In the lab, bulk PbO2 (β, P42/mnm) shows an optical gap of 1.7 eV. HISS predicts that the (110) surface of PbO2 (space group C2/m) (8.8 Å film) has a calculated E_gap of 1.91 eV.